DFT results

Within HSE06+BSE, a nanosheet of Li2PtBr6 in #162 (1 layer) is found to have an Eb (lowest direct exciton) of 2.374 eV and a lowest bright exciton energy of 1.952 eV.
Within DFT-r2SCAN, a neutral arsenic vacancy defect (VAs) in BaCuAsS4 in #82 (28-atom cell, from the pure elements) is found to have a defect formation enthalpy ΔHf of 2.70 eV.
Within DFT-PBEsol, a neutral copper vacancy defect (VCu) (next to 10 Cu and 2 Si) in Cu5Si (pentacopper silicide) in #189 (36-atom cell) is found to have a density of states within about 0.4 eV of the Fermi energy of 0.338 states/eV per atom.
Within DFT-r2SCAN, neutral antisite indium on the tellurium sublattice (InTe) (site 4 of 6) in a sheet of BiIn2SbTe6 (20-atom cell, from the pure elements) is found to have a defect formation enthalpy ΔHf of 1.60 eV.